Computed values

formula & symmetry & case & method & remark & result \\
\hline
AlNi & Pm-3m & [1-10] step on the (110) surface, single-height unreconstructed steps separated by 14.3 Å terraces on (5 5 -1), edge termination ranked second in stability by PBEsol at the centre of the chemical potential window, lowest coordination number 7 on Ni, 0.5 Al atoms missing per period with respect to bulk and terraces, evaluated at the Ni site having 7 neighbours out to 2.98 Å & PBEsol & - & outward relaxation perpendicular to the vicinal surface relative to the bulk-terminated position -0.24 Å; average relative bond-length change Δd/d_bulk -5.2 %; εd − EF (occupied states only) -1.56 eV \\
Mo(110), with half a layer of O in threefold hollows (2×1) & - & O atom (bonded to Mo, and to 2 Mo of the surface) of intact adsorbed MoO2Cl2, coverage 0.89 per nm² & r2SCAN ΔSCF on r2SCAN+rVV10 geometries & not checked against measurements; partly dissociated, with a bond stretched by over 18% & O 1s binding energy shift relative to O bonded to Mo in gas-phase MoO₂Cl₂ (work function of the adsorbate-free surface added) -2.62 eV; O 1s XPS shift due to initial-state effects, relative to Mo-bound O in MoO₂Cl₂ vapor, after adding the work function of the surface without adsorbate 0.30 eV; core-hole screening part of the O 1s CLS relative to O bonded to Mo in an isolated MoO₂Cl₂ molecule, with the pre-adsorption surface work function added to the binding energy -2.92 eV \\
a 3-layer stack of WSe2 in AbA BcB AbA stacking & - & sites lettered from the bottom, anions in capitals & r2SCAN+rVV10 & not checked against measurements & difference in mean electrostatic potential at the atomic sites (layer 2 minus layer 1, counted from the bottom) -38.6 mV; 2D electron density gained by layer 2 from layer 1 beneath it 1.34 ×10¹² cm⁻²; difference in mean electrostatic potential at the atomic sites (layer 3 minus layer 2, counted from the bottom) 38.6 mV; 2D electron density gained by layer 3 from layer 2 beneath it -1.34 ×10¹² cm⁻² \\
amorphous In-Ga-Zn oxide (In:Ga:Zn = 2:1:1) & - & In atom (neighbours O at 2.07, 2.08, 2.11, 2.16 and 2.24 Å; nearest metal Zn at 3.12 Å; 3.38 Å from the defect) at interstitial H (charge 0; as H on metal; nearest metals In at 1.9 Å, Ga at 2.5 Å, In at 3.0 Å, Zn at 3.2 Å and In at 3.3 Å) & LAK on r2SCAN geometries & a learned potential made the glass; the structure isn't a minimum in HSE06; this form is never the stable one in HSE06 & spin-up minus spin-down s-electron count in the atomic PAW sphere -0.002 electrons; atomic p spin population (PAW sphere) -0.002 electrons; atomic d spin population ρd within the PAW radius 0.001 electrons \\
bixbyite Y₂O₃ & - & Hᵢ, charge 0, spin 1/2, about C3 symmetry, nucleus: O with 4 Y at 2.26 to 2.32 Å and 1 H at 2.44 Å, 2.44 Å from the atom with the most spin, mean of 3 alike & HSE06 & this charge is never the stable one & PAW-sphere p spin population of the atom 0.063 electrons \\
hydroxylated α-cristobalite SiO₂(101) (single silanols, 4.9 OH/nm²) & - & band of the C-C stretch of CH bonded to two C and Hf (mixed with the bend of CH bonded to two C and Hf; C-C stretch of CH3 bonded to C; the 3rd highest in wavenumber of 3 such; 2 modes per cell) at the reacting site after the step O-H* + Hf(MeCp)2Me(OMe) → O-Hf(MeCp)2(OMe)* + CH4, cell area 1.6 nm² & r2SCAN+rVV10 & the product may have lower forms & bond length averaged over the stretching bonds 1.417 Å; longitudinal interatomic force constant (Cartesian IFC) of the bond 28.9 eV/Å²; contribution of the assigned motion to the band 40 % \\
OSG network (SiCOH) of composition Si₃₀C₁₀O₅₅H₃₀ with a third as many CH3 groups as silicon atoms & - & reaction Si-CH3 + NH3 → Si-NH2 + CH4 of one molecule with one Si-CH3 bond, min. found across such bonds & rev-vdW-DF2 on r2SCAN+rVV10 geometries & barely checked against measurements; the glass is a bond-switching model; probably about 0.2 eV too low, to judge by coupled cluster on molecules & ETS (vs. free gas + empty glass) 1.88 eV \\
wz-ZnO with a cation-site Mn concentration of 8.33% & - & σ = 0, single SQS configuration, Zn₄₄Mn₄O₄₈ & HSE06 & not checked against measurements & unit-cell edge length a 3.261 Å; unit-cell dimension along the c axis 5.235 Å \\
gas-phase abstraction Ni(dmap)2 + OH → Ni(CH3N(CH3)CH2CH(CH2)O)(dmap) + H2O & - & dmap: 1-dimethylamino-2-propoxide & ωB97X-D3(BJ) & - & Hirshfeld partial charge on the Ni atom of the first product 0.17 e; length of the newly formed O–H bond in the second product 0.96 Å; Mayer bond order of the new O-H bond in the second product 1.00; Hirshfeld charge of the oxygen atom in the second product -0.33 e \\
product complex of the gas-phase silylation Mo(CH2CHCH2)Cp(CO)2 + SiH4 → Mo(CH2CHCH2)(SiH3)(CO)2 + CpH & - & S = 0 & PBE0-D3(BJ)//ωB97X-D3(BJ) & not checked against measurements & H − H(separated reactants) at 298 K 82.2 kJ mol⁻¹ \\
porous organosilicate glass (SiCOH) with two methyl groups to three Si (modelled as Si27C18O45H54) & - & one H2O molecule, at one cell's bottleneck, centred 1.65 Å from the nearest atom of the undisturbed glass, closest contact H to H 2.36 Å & r2SCAN+rVV10 & the glass is a bond-switching model; a lower path may be missing & length of the activated jump 3.5 Å; max net atomic shift over the hop (glass atoms only) 0.6 Å; single-hop migration barrier from the shallower site (coarser settings) 0.07 eV; activation energy for that single hop out of the deeper well (coarser computational settings) 0.12 eV \\
H₂O* + F* → HF* + OH* over Ir(111) at an F precoverage of 13.6 per nm² & - & surface cell area 1.03 nm² & rev-vdW-DF2 & the barrier may be too low, as DFT didn't follow the whole path & TS O···H distance (bond cleavage) 1.93 Å; transition-state H–F distance for the bond being formed 0.98 Å; transition-state imaginary-mode wavenumber with immobile slab atoms, sign dropped 511 cm⁻¹; Q_ads^TS (Bader, net) -0.14 e; E_ZPE(TS) − E_ZPE(IS) -0.08 eV \\
ordered PbZr₀.₅Ti₀.₅O₃ & R3m & Ga_{Zr} & r2SCAN & - & shortest Ga–O bond length, q = +1 1.87 Å; off-centre displacement of the Ga atom at charge +1 0.31 Å; shortest Ga–O bond length, q = -1 1.93 Å; off-centre displacement of the Ga atom at charge -1 0.09 Å \\
WC & P-6m2 & Na_{W} & r2SCAN & - & net Bader charge of sodium 0.77 e; magnetic moment on the Na atom 0.0 μ_B; relaxation volume ΔV_rel 2.6 Å3; shortest sodium-carbon distance 2.33 Å; shortest sodium-tungsten distance 2.80 Å \\
amorphous layers of HfO₂ and SiO₂ between TiN(001) contacts with 1.7 × 10¹⁴ cm⁻² of additional oxygen & - & N atom (bonded to 5 Ti at 2.06 to 2.15 Å; 2.4 Å from the defect's centre; in the electrode's outer plane against the amorphous HfO2) at Al on Hf's site (2.4 Å into the amorphous HfO2 from the electrode's outer plane) in a stack & LAK ΔSCF on r2SCAN geometries & atoms' shifts narrowly missed their lab check; one small model of the interface; includes a wider rearrangement of the stack & binding energy of the nitrogen 1s core level from the Fermi energy, calibrated using one experimental line 396.65 eV; ΔBE of N 1s (reference: mean line inside the electrode, defect absent) -0.47 eV \\
unsupported (010) nanosheet comprising 2 cationic layers of antipolar Pbca-ZrO₂ & - & pristine surface, indexed using lattice parameters 10.1, 5.3 and 5.1 Å & r2SCAN+rVV10 & not checked against measurements; the film left that phase as it relaxed, and what it became depends on the search & effective coordination number (ECN) in cation layer 1 from the surface, top and bottom averaged 5.2 \\
bare TiN(100) + 11.2 Cl/nm² & - & recoil ejection of Cl from the surface, PKA: outermost Cl with 1 Cl–Ti bond to the surface, direction: outward normal, cell: 0.71 nm², temperature: 0 K & r2SCAN molecular dynamics & not checked against measurements; the fragment may still share charge with the slab where its flight was stopped; from the kinematics of one elastic head-on hit from behind, so not a sputtering threshold & minimum He ion energy needed to transfer the threshold recoil energy 9.04 eV; minimum Ne ion energy needed to transfer the threshold recoil energy 3.57 eV; minimum Ar ion energy needed to transfer the threshold recoil energy 3.31 eV; minimum Kr ion energy needed to transfer the threshold recoil energy 3.95 eV; minimum Xe ion energy needed to transfer the threshold recoil energy 4.92 eV; knock-on threshold (incident electron energy) 50.7 keV \\
gaseous MoMeF3 & - & name: trifluoro(methyl)molybdenum & ωB97M-V//ωB97X-D3(BJ) & - & ground-state 2S + 1 value 3 \\
BaSb₂ & P2₁/m & r2SCAN-relaxed structure, b < a < c & r2SCAN with spin–orbit coupling + Boltzmann transport with a constant mean free path & the same calculation in r2SCAN missed its lab check; without dispersion, so weakly bound layers or chains may lie too far apart; its Fermi surface is small, so slight doping could change this greatly & nH(295 K) from the magnitude of the mean Hall coefficient 0.0298 ×10²² cm⁻³; μH/λ at 295 K (mean free path λ in nm) 7.00 cm²/Vs \\
amorphous 4:2:3 indium-gallium-zinc oxide & - & Ga atom (bonded to 5 O at 1.86 to 2.07 Å), melt-quench model no. 2, without defects & r2SCAN with semicore states & such values missed their lab check; a learned potential made the glass & ⁷¹Ga quadrupolar coupling constant C_Q -11.3 MHz \\
fluorinated bixbyite In2O3(111), with 3.4 F per nm² & - & ligand transfer F* + HCl → Cl* + HF, which hands Cl to a top In atom (originally bonded to 3 O and 3 F), 1.78 nm² cell & transition-state theory on ωB97M-V//r2SCAN+rVV10 & r2SCAN+rVV10 missed its lab check on barriers; a barrierless path may exist & log10 of the gas-surface reaction rate per open site in s⁻¹ at 1 Torr and 150 °C, gas phase as the initial state -0.3; log10 of the gas-surface reaction rate per open site in s⁻¹ at 1 Torr and 250 °C, gas phase as the initial state 0.2; log10 of the gas-surface reaction rate per open site in s⁻¹ at 1 Torr and 350 °C, gas phase as the initial state 0.6; log10 of the first-order rate constant in s⁻¹ for reaction of the adsorbed reactant at 150 °C 6.8; log10 of the first-order rate constant in s⁻¹ for reaction of the adsorbed reactant at 250 °C 7.7 \\
3-hexyne adsorbed on bare Cu(111) & - & coverage 0.67 per nm², intact & r2SCAN+rVV10 & - & minimum C-Cu distance between adsorbate C and surface Cu 2.06 Å; largest Δr(C–C) upon adsorption 0.166 Å \\
baddeleyite-type HfO₂ & - & Ni_{Hf}, overall spin moment 1 μB when the defect charge is -1, 2 μB when it is -2 & HSE06 & the spin is unsure & (-/2-) charge transition level above the VBM 1.46 eV; (-/2-) charge transition level below the CBM 4.26 eV \\
bare W(110) & - & surface W atom (bonded to 10 W, and to F of the adsorbate; 0.2 Å above the adsorbate-free surface's top heavy atom; one of 2 alike) beside reacted SF6 (split into FS (on W) and 5 × F (on W)), coverage 0.88 per nm² & r2SCAN on r2SCAN+rVV10 geometries & other products may be lower & Bader atomic charge q(W) in the electronic ground state 0.55 e; Bader charge on core-ionised W, counting the hole's positive charge 0.00 e; range of initial-state W 4f7/2 core-level shifts among like atoms (max − min) 0.11 eV \\
Sn on Ga's site near the interface of amorphous Al2O3 on amorphous InGa3Zn2O8 & - & 0.7 Å into the amorphous InGa3Zn2O8 from interface 1 & TASK & one site in one model; shallow levels aren't counted; includes a wider rearrangement of the stack & most stable defect charge state with the Fermi energy at the amorphous InGa₃Zn₂O₈ valence-band edge 1 e; stable charge state with the Fermi level at the conduction band minimum of a-InGa₃Zn₂O₈ -1 e \\
surface decomposition of SiFI* to SiI* + F* on the Si termination of tetragonal-phase WSi₂(112) & - & - & harmonic transition-state theory on rev-vdW-DF2 & this method missed its lab check on barriers & log₁₀ of the forward rate constant kf (s⁻¹) at 200 °C 5.3; log₁₀ of the forward rate constant kf (s⁻¹) at 300 °C 6.6; log₁₀ of the forward rate constant kf (s⁻¹) at 400 °C 7.5; log10(k_rev/s⁻¹) at 300 °C, per site at unit coverages 3.9 \\
CaHfO₃ perovskite & - & epitaxial (111) film, 0% in-plane biaxial strain, P21/c symmetry & LDA & not checked against measurements & calculated bandgap energy 4.33 eV \\
amorphous InGaZnO₄ with 6.9 OH groups/nm² & - & C atom (bonded to 3 H and N; one of 10 alike) of intact adsorbed Ta(NMe2)5, θ = 0.86 nm⁻² & PBEsol ΔSCF on r2SCAN+rVV10 geometries & its lab check passed, but had no case like this; one small patch, and a learned potential made the glass; the surface is metastable, as it has a lower form; at best metastable, as a reacted form is lower & C 1s core-electron binding energy (CEBE) from the adsorbate-free substrate's vacuum level on a scale anchored to one measured line 289.76 eV \\
wurtzite AlN alloyed with Y at 25% of cation sites, where Y-containing and Y-free basal cation planes alternate & - & no external stress, supercell composition Al₃₆Y₁₂N₄₈ & r2SCAN+rVV10 & - & density ρ 3.880 g/cm^3; ω_eff,⊥ of the polar phonons (⊥ c) 557 cm⁻¹; effective polar optical phonon frequency parallel to the c axis 535 cm⁻¹ \\
cleavage of chlorine from surface-bound SiCl₂F₂, with SiClF₂ and Cl both staying adsorbed, on NbSi₂(10-12) terminated by silicon & - & - & optB88-vdW//rev-vdW-DF2 & not checked against measurements & ΔE_rxn (species adsorbed separately) -0.94 eV \\
amorphous 4:1:1 indium-gallium-zinc oxide & - & O atom (bonded to 2 In and 2 Ga; 2.98 Å from the defect) at interstitial H (charge +1; as a hydroxyl; nearest metals In at 2.4 Å, In at 2.6 Å, In at 2.7 Å, Zn at 2.7 Å and In at 3.1 Å) & HSE06 on r2SCAN geometries & such values missed their lab check; a learned potential made the glass & nuclear quadrupole coupling constant C_Q of ¹⁷O 2.46 MHz \\
O adsorbed on clean Al(111), coverage 14.5 nm⁻² & - & reaction H2O(g) → O(surface) + H2(g), 0.83 nm² surface cell & r2SCAN+rVV10 & this method missed its lab check & integral reaction energy at this coverage, averaged from zero coverage -2.61 eV \\